Simulation summary

Crystal & Symmetry & Functional & Isotropic shear modulus μ (Hill approximation) [GPa] & Aggregate Young's modulus Y (VRH) [GPa] & Single-crystal elastic constant C11 [GPa] & Single-crystal elastic constant C12 [GPa] & Single-crystal elastic constant C13 [GPa] & Single-crystal elastic constant C33 [GPa] \\
\hline
Pt$_{9}$MnTa$_{2}$ & #123 & SevenNet-l3i5 (machine-learned potential) & 59.10 & 163.2 & 306.1 & 203.3 & 187.2 & 288.0 \\
ZrHfAsP & #187 & PET-MAD-S 1.6 (machine-learned potential) & 78.17 & 194.7 & 201.3 & 76.13 & 96.96 & 206.1 \\